Computed values

CaSnTeO6 (P-31c), (0001) surface plane, terminated by a half-occupied layer of Ca, with 3 O beneath, from the bulk band edges
functional: HSE06
ionization potential: 6.74 eV

AgCuHgSiS4 (I-4), (112) surface plane, S-terminated, with AgCuHgSi beneath, from the bulk band edges
functional: r2SCAN
ionization potential: 6.50 eV

wurtzite CdSe (P63mc), (10-10) surface plane, CdSe-terminated, with CdSe beneath, from the bulk band edges
functional: HSE06
ionization potential: 6.32 eV
expt.: CdSe (wurtzite, P63mc): ionisation energy = 6.62 eV (photothreshold)

BiRuSbO6 (P-31c), (10-12) surface plane, terminated by 2 O, with 2 O and RuSb beneath, from the bulk band edges
functional: r2SCAN
ionization potential: 5.30 eV

Mg2InSbN4 (Pmn21), (010) surface, ending in Mg2N2 over InSbN, from the bulk band edges
functional: HSE06
ionization potential: 5.74 eV

MgCd4Te5 (I-4m2), (100) surface, ending in MgCd4Te5 over MgCd4Te5, from the bulk band edges
functional: r2SCAN+rVV10
ionization potential: 5.63 eV

Sr2Ti2As2OF2 (I4/mmm), (103) surface plane, As-terminated, with F beneath, from the bulk band edges
functional: r2SCAN
ionization potential: 3.74 eV

Ba2Cu2HfSe5 (C2/m), (010) surface plane, Ba2Cu2HfSe5-terminated, with Ba2Cu2HfSe5 beneath, from the bulk band edges
functional: r2SCAN+rVV10
ionization potential: 3.88 eV

Rb3H6TeO6Cl3 (R-3c), (02-21) surface plane, H-terminated, with O, H (out of HCl), HO2 (out of RbHO2) and Te beneath, from the bulk band edges
functional: HSE06
ionization potential: 7.46 eV

LiTaO3 (Pnma), (001) surface plane, terminated by O (out of 3 O), with a half-occupied layer of Li, Ta, 3 O, 2 O (out of 3 O) and Ta beneath, from the bulk band edges
functional: HSE06
ionization potential: 9.68 eV

K2AuBi (Cmcm), (110) surface plane, K-terminated, with Bi beneath, from the bulk band edges
functional: r2SCAN+rVV10
ionization potential: 2.88 eV

CuI (P-3m1), (01-11) surface, ending in Cu over I, from the bulk band edges
functional: r2SCAN+rVV10
ionization potential: 5.23 eV
expt.: CuI (F-43m): ionisation energy = 6 eV (photoemission threshold)

GeSi15 (P-1), (131) surface plane, GeSi15-terminated, with GeSi15 beneath, from the bulk band edges
functional: r2SCAN
ionization potential: 5.06 eV

chalcopyrite ZnSnAs2, (101) surface plane, terminated by a half-occupied layer of As, with Zn beneath, from the bulk band edges
functional: r2SCAN+rVV10
ionization potential: 4.75 eV

NaNbO2F2 (P21/c), (10-1) surface plane, terminated by a half-occupied layer of F, with a half-occupied layer of F and O beneath, from the bulk band edges
functional: HSE06
ionization potential: 9.50 eV

Rb2AgCl3 (Pnma), (001) surface plane, Ag-terminated, with Cl beneath, from the bulk band edges
functional: HSE06
ionization potential: 7.10 eV